B1 yttrium nitride, -1.6% biaxial strain in the (110) plane
functional: MACE-MPA-0+D3(BJ) (machine-learned potential)
remark: without LO-TO splitting
highest zone-center phonon: 271 cm-1